Calculated properties

- Sc₃Bi₂Se [C2/m]: r²SCAN lattice constant a 7.141 Å, lattice constant b 12.34 Å, lattice constant c 7.164 Å
- CuAl2-type Ta₂Ni, (100) face, 9.2 Å thick film: PBEsol computed band gap 0.00 eV; vs observed: bulk Ta2Ni (C16, I4/mcm): band gap 0 eV (a metal, no gap)
- InAl₂GaAs₂P₂ [Pmm2]: GFN1-xTB (tight binding) energy of mixing from InGa3As2P2 and InAl3As2P2 in the Pmm2 structure -31.42 meV/atom
- Ga₂AlAs₃ [P3m1]: r²SCAN lattice constant a 4.010 Å, lattice constant c 19.63 Å